Crystal  Symmetry  Case  Theory  Remark  Ionization potential (IP) [eV]
TlCu₃S₂ (110) surface  C2/m  10.9 Å thick film  hybrid DFT (HSE06)  -  5.10
CdO (cadmium(II) oxide)  I4/m  (110) face, 12.8 Å thick film  DFT-PBEsol  -  5.69
CsSbF₄ (cesium tetrafluoroantimonate(III))  C2  (100) face, 7.5 Å thick film  DFT-PBEsol  -  6.69
MgCdS₂ (100) surface  P4̄m2  14.2 Å thick film  DFT-PBEsol  -  6.12
KClF₂ (112̄0) surface  R3̄m  8.6 Å thick film  DFT (r2SCAN)  -  6.83
Mg₃ZnO₄ (100) surface  Imm2  3.5 Å thick film  vdW-DF-C09  -  5.16
Cs₂CuBrCl₆ (100) surface  I4/mmm  11.2 Å thick film  SG4  -  6.40
V3PO7  -  (11-20) film, about 8 Å thick (on the ordered crystal's own axes), with Mn for the outermost V  PBEsol+U  -  4.53
LaBiO₂Se (010) surface  P2₁/m  6.1 Å thick film  DFT-PBEsol  -  4.30
LaHS₂ (010) surface  P2₁/m  13.2 Å thick film  DFT-PBEsol  -  5.59
SrSnS₂ (010) surface  P2₁/m  4.1 Å thick film  DFT (r2SCAN)  -  4.59
InGaWO₆ (100) surface  P4̄2₁m  7.0 Å thick film  r2SCAN+rVV10  doubtful: the cells may differ in a second way, such as a distortion that only some of them made, so their differences needn't come from the stated change  7.90
KPrTe₂ (112̄0) surface  R3̄m  4.6 Å thick film  DFT-PBEsol  -  4.17
MgBe₂S₃ (010) surface  Cc  5.5 Å thick film  LAK  -  6.21
SrCaSi (110) surface  F4̄3m  10.4 Å thick film  DFT-PBEsol  -  3.09
SrAgVTe₃ (001) surface  P2₁/m  9.4 Å thick film  HISS  -  5.51
GeSe (germanium monoselenide)  -  substitutional Al on the Ge site in a sheet, Al doping level: 3.7%  DFT-PBEsol  doubtful  4.71
Ti₂N₂S (010) surface  Cmc2₁  5.9 Å thick film  optPBE-vdW  -  5.59
In3AlO6  P-6m2  (11-20) surface, 6.8 Å film  DFT (LDA)  -  6.33
In₄GaAs₅ (100) surface  I4̄  9.5 Å thick film  DFT (LDA)  -  4.71
Al₂B₄N₅P  R3  isolated sheet, 2-layer  TASK  doubtful  5.37
CaZnGe (112̄0) surface  P6₃/mmc  4.2 Å thick film  hybrid DFT (HSE06)  -  3.30
InGaAs₂ (110) surface  I4̄2d  6.2 Å thick film  hybrid DFT (HSE06)  -  5.38
Cs₂PtF₆ (cesium hexafluoroplatinate(IV))  P3̄m1  (112̄0) face, 9.3 Å thick film  TASK  -  6.24